First-principles data

| crystal | symmetry | system | theory | work function Φ [eV] |
|---|---|---|---|---|
| Hf3Ir3GaGe2 | P-62m | (10-10) surface, 22.5 Å film | DFT (r2SCAN) | 4.12 |
| orthorhombic Ti3Ga | No. 59 | (100) face, t_film = 6.9 Å | DFT (r2SCAN) | 4.34 |
| Hf2IrPd | - | (001)-cut slab, with a thickness of about 9 Å, orientation given in the ordered crystal's own axes | HISS | 4.16 |
| TiV6Mo5 | - | (010) film, about 13 Å thick ({110} on the underlying cubic axes) | DFT (PBEsol) | 4.77 |
| TiZnGa | - | (11-20)-cut slab, thickness ~8 Å, Al replacing the outermost Ga atoms | DFT (r2SCAN) | 4.60 |
| Mn3Fe | - | (0001)-cut slab, ~12 Å thick ({0001} of the parent hexagonal lattice), outermost Fe replaced by Sn | HISS | 4.53 |
| hexagonal SrPtZn | No. 189 | (10-10) face, t_film = 12.5 Å | TASK | 1.35 |
| tetragonal Hf5Ru4Zn | No. 123 | (101) face, t_film = 12.6 Å | DFT (PBEsol) | 3.93 |
| orthorhombic ScHfAg | No. 62 | (110) face, t_film = 8.5 Å | r2SCAN+D3(BJ)-ATM | 3.39 |
| rhombohedral Co3Pd2Ni3 | No. 160 | (11-20) face, t_film = 5.1 Å | DFT (r2SCAN) | 4.45 |
| cubic Ta3Ga2N | No. 213 | (001) face, t_film = 7.0 Å | HSE03 | 3.92 |
| IrRhAl4 | C2/m | (010) surface, 3.6 Å film | optB88-vdW | 4.06 |
| Cu2SnS3 | Imm2 | (010) surface, 22.8 Å film | DFT (r2SCAN) | 4.84 |
| MnP-type WP | - | (010) face, t_film = 8.1 Å | r2SCAN+SOC | 4.59 |
| tetragonal MgZrZn2 | No. 123 | (110) face, t_film = 8.7 Å | r2SCAN+SOC | 3.85 |
| orthorhombic Nb3W3Mo2 | No. 71 | (100) face, t_film = 9.0 Å | r2SCAN+D3(BJ)-ATM | 4.57 |